Simulation summary

## AuRhP2O8 in #12
BEEF-vdW results
electronic DOS in a window of about ±0.4 eV centered on the Fermi energy: 0.430 states/eV per atom

## Au2ScMg in #194, neutral magnesium on the scandium site, 32-atom cell
v2-sregTM results
electronic DOS in a window of about ±0.4 eV centered on the Fermi energy: 0.546 states/eV per atom

## In2Co2Y3La in #8
DFT (PBEsol) results
electronic DOS in a window of about ±0.4 eV centered on the Fermi energy: 0.780 states/eV per atom
energy relative to the composition-weighted average of La2CoIn and Y2CoIn in their Cmcm forms: -0.721 meV per atom

## Ni2SeS3 in #164
rVV10 results
electronic DOS in a window of about ±0.4 eV centered on the Fermi energy: 0.460 states/eV per atom
Voigt–Reuss–Hill shear modulus: 29.31 GPa
Young's modulus (Voigt–Reuss–Hill average): 76.15 GPa
elastic stiffness c11: 172.6 GPa
elastic stiffness c12: 57.49 GPa
elastic stiffness c13: 36.01 GPa

## Ga2Zn3Sr in #191, neutral zinc on the gallium site, 36-atom cell
r2SCAN+D3(BJ)-ATM results
electronic DOS in a window of about ±0.4 eV centered on the Fermi energy: 0.295 states/eV per atom

## AuV4C3 in #194, gallium-on-gold substitution, 25% Ga
HSE06 hybrid DFT results
electronic DOS in a window of about ±0.4 eV centered on the Fermi energy: 0.352 states/eV per atom

## RuWNbTi in #47, neutral titanium on the niobium site, 32-atom cell
HSE06 hybrid DFT results
electronic DOS in a window of about ±0.4 eV centered on the Fermi energy: 0.527 states/eV per atom

## Hf5TiN6 in P-6m2, neutral Ti-on-Hf antisite (site 1 of 3), 48-atom cell
mBEEF results
electronic DOS in a window of about ±0.4 eV centered on the Fermi energy: 0.260 states/eV per atom

## Nb3Ti4N7 in #12, neutral nitrogen vacancy (site 4 of 4), 42-atom cell
r2SCAN meta-GGA results
electronic DOS in a window of about ±0.4 eV centered on the Fermi energy: 0.377 states/eV per atom

## CuIr3La4 in #25, neutral iridium vacancy (site 3 of 3), 32-atom cell
HSE12s results
electronic DOS in a window of about ±0.4 eV centered on the Fermi energy: 0.534 states/eV per atom

## VWNbTaS8 in #25
SOGGA results
electronic DOS in a window of about ±0.4 eV centered on the Fermi energy: 0.492 states/eV per atom
maximum spin magnetic moment on a single atom: 0.930 μ_B

## HfSc2B6 in #191
WC results
electronic DOS in a window of about ±0.4 eV centered on the Fermi energy: 0.248 states/eV per atom

## ZnTi3N2 in #194, neutral zinc vacancy, 48-atom cell
HSE12s results
electronic DOS in a window of about ±0.4 eV centered on the Fermi energy: 0.421 states/eV per atom

## florenskyite (FeTiP)
DFT (PBEsol) results
electronic DOS in a window of about ±0.4 eV centered on the Fermi energy: 0.729 states/eV per atom

## Y2CoZn in Fm-3m
EV93 results
electronic DOS in a window of about ±0.4 eV centered on the Fermi energy: 0.748 states/eV per atom

## Ta5CN4 in #187, phosphorus-on-nitrogen substitution (site 2 of 2), 1 in 16
HSE06 hybrid DFT results
electronic DOS in a window of about ±0.4 eV centered on the Fermi energy: 0.226 states/eV per atom